DFT results

ordered Hf0.75Zr0.25N (C2/c)
functional: LAK
remark: doubtful: it includes the strain energy of another functional's geometry
E_rel (reference: C2/m ordering, 42% unlike pairs): -0.216 meV atom⁻¹

ordered Mg0.75Zn0.25O (C2/m), ordered C2/m structure with 46% unlike-atom pairs
functional: RPBE
E_rel (reference: C2/m ordering, 42% unlike pairs): -0.512 meV atom⁻¹

Ta3WC4 (C2/c)
functional: TPSS
remark: doubtful: it includes the strain energy of another functional's geometry
E_rel (reference: C2/m ordering, 42% unlike pairs): -1.204 meV atom⁻¹

Y3InN4 (Cmmm)
functional: r²SCAN
E_rel (reference: C2/m ordering, 42% unlike pairs): 1.270 meV atom⁻¹